Simulation summary

native oxide of molybdenum, modeled as amorphous MoO3 with 4.1 OH per nm², reaction Ru(tmm)(CO)3 → Ru(tmm)(CO)2* + CO (Ru(tmm)(CO)3 = tricarbonyl(trimethylenemethane)ruthenium), 1.46 nm² cell, gas at 10 Pa by transition-state theory on rev-vdW-DF2//r²SCAN+rVV10 (remark: this method missed its lab check on sticking probabilities; a lower path may exist; its electronic state is in doubt; may be too low, as electrons probably enter the slab's coarsely sampled conduction band; one patch of a glass that a learned potential made; with estimated vibrations) => log10 of the net rate per site in s⁻¹ at 150 °C, ignoring competing reactions -15.1, log10 of the net rate per site in s⁻¹ at 250 °C, ignoring competing reactions -12.3, log10 of the net rate per site in s⁻¹ at 350 °C, ignoring competing reactions -10.3, log10 of the net rate per site in s⁻¹ at 450 °C, ignoring competing reactions -8.9